Ru(0001) (clean surface), surface Ru atom (bonded to 12 Ru; 2.0 Å below the surface's top heavy atom; one of 16 alike) / RPBE ΔSCF on r2SCAN+rVV10 geometries / Ru 3d5/2 core-electron binding energy (CEBE) from E_F on a scale anchored to one measured line 280.16 eV / Ru 3d5/2 core-level shift with respect to the substrate line 0.16 eV